| compound | symmetry | theory | remark | excess enthalpy over a mechanical mixture of Fd-3m SiO2 and Fd-3m GeO2 [meV/atom] |
|---|---|---|---|---|
| SiGeO4 | I-4m2 | GGA-PBEsol | doubtful: it includes the strain energy of another functional's geometry | 4.619 |
| tetragonal Si3GeO8 | P-4m2 | GGA-PBEsol | doubtful: it includes the strain energy of another functional's geometry | 6.723 |
| SiGe3O8 | P-4m2 | GGA-PBEsol | doubtful: it includes the strain energy of another functional's geometry | 6.359 |